[HSE06 hybrid DFT] alpha-Hf2O(PO4)2: HSE06 BTE lattice thermal conductivity κ_L in the best-conducting direction at 300 K = 10.20 W/m-K
[HSE06 hybrid DFT] arsenopyrite-type FeAsTe, temperature: 300: HSE06 BTE lattice thermal conductivity κ_L in the best-conducting direction at 300 K = 24.92 W/m-K, directionally averaged lattice thermal conductivity κ_L of the isotopically pure crystal at 300 K from the HSE06 phonon BTE = 23.29 W/m-K, four-phonon scattering rate normalized to the total rate for heat-carrying phonons at 300 K (BTE at the HSE06 level) = 1.7 %, Λ at κ_cum/κ_L = 0.5 (HSE06 phonon BTE, 300 K) = 114.0 nm, BTE-calculated a-axis lattice thermal conductivity κ_L at T = 300 K at the HSE06 level = 21.73 W/m-K, κ_ph,b (300 K, HSE06 BTE) = 22.37 W/m-K
[r2SCAN meta-GGA] inverse spinel MgIn2O4 in Imma: magnetic moment per atom = 0.00 μB per atom
[r2SCAN meta-GGA] Cu3Sn in P63/mmc: intermediate principal plasma energy normalized to the largest = 1, flat-surface solar absorptance = 30 %, T_vis (daylight, 200 nm thick film) = 0.00 %, −Re(ε)/Im(ε) at a wavelength of 555 nm = 0.40, R at 555 nm = 64 %, difference in reflectivity between polarization directions at a wavelength of 555 nm = 2 points